Q: What does r2SCAN give for a B-for-Al substitution (BAl) in AlN (in its lowest form at each charge) (remark: not checked against measurements)?
A: The algebraically smallest eigenvalue of P_ij, the elastic dipole tensor, in the +1 charge state with E_F at the valence-band edge (positive if the crystal expands) is -12.5 eV, the middle of the three eigenvalues of the elastic dipole P, charge state q = +1, Fermi level pinned at the VBM, P > 0 for expansion is -7.7 eV and the maximum eigenvalue of the elastic dipole tensor P_ij for q = +1 and E_F = E_VBM (positive = expansive) is 1.2 eV.

Q: What does RPBE give for interstitial B in WSi2 (space group I4/mmm) (remark: not checked against measurements; may not be converged with the cell's size)?
A: The formation energy above that of the most favorable B site, at the W-rich extreme where the formation energy of a native defect falls to zero is 2.78 eV, the formation energy above that of the most favorable B site, at the Si-rich extreme where the formation energy of a native defect falls to zero is 0.36 eV and the formation energy above that of the most favorable B site, for chemical potentials at the middle of their allowed range is 1.56 eV.

Q: What does transition-state theory on HSE06-D3(BJ)//r²SCAN+rVV10 give for the reaction GeH4(g) → GeH3* + H* (dissociative adsorption) at the two atoms of one dimer (bare Ge and bare Ge) on clean Ge-terminated Si(001)-(2×1) (2.36 nm² cell) (remark: r2SCAN+rVV10 missed its lab check on barriers)?
A: The log₁₀ of the first-order rate constant for reaction from the adsorbed state, in s⁻¹, at 800 °C is 9.0 and the log₁₀ of the first-order rate constant for reaction from the adsorbed state, in s⁻¹, at 1000 °C is 9.5.

Q: What does LDA give for polar orthorhombic (Pca21) HfO2 ((111) film at +3% biaxial strain) (remark: not checked against measurements)?
A: The a-axis length is 5.253 angstrom, the unit-cell parameter b is 5.041 angstrom and the lattice parameter c is 5.044 angstrom.

Q: What does r²SCAN with semicore states give for a Ga atom (bonded to 5 O at 1.88 to 1.99 Å) in amorphous In-Ga-Zn oxide (In:Ga:Zn = 3:1:1) (defect-free, quenched sample 2) (remark: such values missed their lab check; a learned potential made the glass)?
A: The ⁷¹Ga QCC (C_Q) is 19.4 MHz.

Q: What does r²SCAN+rVV10 give for a 6-atom Al nanocluster on the (0001) face of 4H-SiC, with one hydrogen atom bound to each outermost silicon atom (unreacted with the surface) (remark: this method missed its lab check; a larger cell may hold a lower, longer shape)?
A: The energy of the heaped or upright form less the flat-lying form is -1.01 eV.

Q: What does r²SCAN-D4/SMD//B3LYP-D4 give for the aqueous cleavage of the Si-Cl bond of SiH3-Cl by water (3 further explicit waters, in pure water, associative path) (remark: this method missed its lab check)?
A: The largest free energy barrier at 25 °C measured from the reactants or any preceding minimum is 20.2 kJ mol⁻¹ and the log10 of the per-bond transition state theory rate in s⁻¹ at 25 °C in pure H2O is 9.3.

Task: estimate the r²SCAN with semicore states result for an O atom (bonded to 1 In, 2 Ga and 1 Zn at 1.90 to 2.37 Å) in low-density amorphous InGaZnO₄ (5.24 g/cm³) (defect-free, quenched sample 1) (remark: such values missed their lab check; a learned potential made the glass).
Answer: ¹⁷O QCC (C_Q) 3.74 MHz

Task: estimate the r²SCAN on HSE06 geometries result for a Tc-for-Si substitution (TcSi) in α-quartz SiO₂ (space group P3₂21) (charge +2, spin 1/2, about C2 symmetry, nucleus: Si with 4 O at 1.58 to 1.74 Å, 3.28 Å from the atom with the most spin, mean of 2 alike) (remark: the isotropic part lacks core polarization).
Answer: isotropic hyperfine constant a(²⁹Si) -3.36 MHz and ²⁹Si anisotropic HFCC A_aniso (A∥ = A_iso + 2A_aniso) -0.92 MHz

Q: What does PBEsol give for wurtzite GaN with Ca on 4.17% of the cation sites and Zr on 4.17% of the cation sites (stress-free, one quasi-random Ga44Ca2Zr2N48 cell, lowest unconstrained path found for polarization reversal in 48 formula units) (remark: not checked against measurements)?
A: The polarization switching barrier is 100.9 meV per formula unit.

Task: estimate the PBEsol on HSE06 geometries result for a Fe interstitial neighboring a H interstitial (Feᵢ–Hᵢ) in Si (charge 0, spin 3/2, about Cs symmetry).
Answer: integrated spin density summed over all Fe sites 2.16 electrons, integrated spin density summed over all H sites 0.02 electrons and integrated spin density summed over all Si sites 0.82 electrons

Task: estimate the B2GP-PLYP-D3(BJ)//ωB97X-D3(BJ) result for the CCl₂Br + Cl⁺ + 2e⁻ channel in the electron ionization of gas-phase CCl₃Br (remark: this method's mean absolute error is over its lab check's limit).
Answer: thermodynamic threshold energy at 0 K 15.70 eV

Task: estimate the HSE06 on r²SCAN geometries result for an H atom (neighbours Ga at 1.64 Å (which has 3 O), Ga at 1.98 Å (4 O); nearest O at 2.37 and 2.60 Å) at an O vacancy holding one H (charge +1; as H on metal; the missing O was bonded to 2 In and 2 Ga; nearest metals Ga at 1.8 Å, Ga at 2.1 Å, In at 2.5 Å, In at 2.5 Å and Zn at 3.2 Å) in a-InGaZnO (In:Ga:Zn = 4:2:3) (remark: such values missed their lab check, which had only other elements; a learned potential made the glass).
Answer: ²H quadrupolar coupling constant (C_Q) 0.062 MHz and asymmetry parameter η of the electric field gradient tensor 0.18

Q: What does B2GP-PLYP-D3(BJ)//ωB97X-D3(BJ) give for the gas-phase dissociative ionization e⁻ + Si(CH2tBu)F3 → SiF3 + CH2tBu⁺ (rearranged) + 2 e⁻ (remark: not checked against measurements)?
A: The thermodynamic threshold energy at 0 K is 10.61 eV.

Q: What does RPBE//rev-vdW-DF2 give for CH₂N(ads) → CH₂(ads) + N(ads) on C54-TiSi₂(131) (Si/Ti termination, a < b < c) (remark: not checked against measurements)?
A: The reaction energy with each species adsorbed separately is -0.50 eV.

Q: What does RPBE-D3//r²SCAN+rVV10 give for H₂S on clean β-Ga₂O₃(010) (coverage 0.73 per nm², reacted: split into SH (on Ga) and H (on O), 1 S-H bond opened) (remark: not checked against measurements; the surface is metastable, as it has a lower form; other products may be lower)?
A: The reaction energy for chemisorption from the gas, with reaction at the surface (negative = exothermic) is -2.35 eV.

Q: What does r²SCAN+rVV10//rev-vdW-DF2 give for the decomposition step of surface-bound cyclic CH(CH₂CH₃)CH₂CH₂CH₂CH₂ to cyclic C(CH₂CH₃)CH₂CH₂CH₂CH₂ plus adsorbed H on Al/Co-terminated CoAl(110) (remark: not checked against measurements; the slab's lower magnetic state isn't used)?
A: The reaction energy with each species adsorbed separately is 0.30 eV.

Task: estimate the r²SCAN on r²SCAN+rVV10 geometries result for the reaction Si-H + HBr → Si-Br + H2 of one molecule with one Si-H bond in hydrogenated amorphous silicon carbon nitride (SiCN:H) with 39 at.% H (model composition Si₃₆N₂₂C₂₈H₅₄) (mean over 3 typical bonds) (remark: the same calculation in r2SCAN+rVV10 missed its lab check on reaction energies; the glass is a bond-switching model).
Answer: reaction energy ΔE (from the isolated molecule and bare glass, byproduct released as gas, negative if favorable) -0.58 eV

Task: estimate the r²SCAN molecular dynamics result for one impact of a neutral 8 eV He atom on bare W(100) surface (incident along the normal, on a line that passes 1.86 Å from W at the top and 1.91 Å from W at the top, slab at 0 K, depths below the host's highest atom, negative above it) (remark: one trajectory, not a mean).
Answer: net potential-energy increase ΔE_p after 0.7 fs 0.06 eV, net potential-energy increase ΔE_p after 4 fs 0.22 eV, net potential-energy increase ΔE_p after 7.4 fs 0.60 eV, net potential-energy increase ΔE_p after 10.9 fs 1.37 eV, net potential-energy increase ΔE_p after 14.7 fs 2.89 eV and net potential-energy increase ΔE_p after 19.3 fs 5.13 eV

Task: estimate the detailed balance with unit sticking on optB88-vdW//rev-vdW-DF2 result for CH₃CHNCH₃ adsorption on Si-terminated MnP-type RhSi(011), axes ordered b < a < c (remark: the same calculation in rev-vdW-DF2 missed its lab check on binding energies).
Answer: log10 of the rate constant for desorption in s⁻¹ at 200 °C 0.7, log10 of the rate constant for desorption in s⁻¹ at 300 °C 3.5 and log10 of the rate constant for desorption in s⁻¹ at 400 °C 5.5

Task: estimate the B2GP-PLYP-D3(BJ)//ωB97X-D3(BJ) result for the gas-phase dissociative electron attachment e⁻ + GaFCl2 → GaCl2⁻ + F (remark: not checked against measurements).
Answer: thermodynamic threshold energy at 0 K 2.14 eV

Task: estimate the RPBE on r²SCAN+rVV10 geometries result for a shorted capacitor of tetragonal (P4mm) BaTiO3 (001) between RuO2-ended SrRuO3(001) electrodes (21 cation planes thick, ending in BaO, cubic perovskite SrRuO3 strained to fit the film, abrupt single-domain model) (remark: not checked against measurements; sensitive to spin; a band edge is near the Fermi level in r2SCAN+rVV10, so carriers may spill into the film).
Answer: out-of-plane electric field E_z inside the film (negative if antiparallel to P) -2.0 MV/cm

Task: estimate the transition-state theory on r²SCAN+rVV10 result for tetrakis(dimethylamido)hafnium adsorbed on a full inhibitor layer of methanethiol (bound by MeSH → CH3S* + ½ H2; 6.3 per nm²) on bare Ru(0001) surface (1.57 nm² cell, gas at 10 Pa) (remark: not checked against measurements; with estimated vibrations).
Answer: log10 θ_eq of the intact molecule at 250 °C, neglecting reactions -9.1

Q: What does DD-PBE0 on HSE06 geometries give for a P-for-Si substitution neighboring a N vacancy (PSi–VN) in beta-Si₃N₄ (charge +1, spin 1/2, on the N site with 3 Si at a mean 1.74 Å, about C1 symmetry, nucleus: Si with 3 N at 1.72 to 1.75 Å, 3.1 Å from the atom with the most spin) (remark: this charge is never the stable one; the isotropic part lacks core polarization)?
A: The isotropic hyperfine constant a(²⁹Si) is -130 MHz and the ²⁹Si anisotropic HFCC A_aniso (A∥ = A_iso + 2A_aniso) is -13.9 MHz.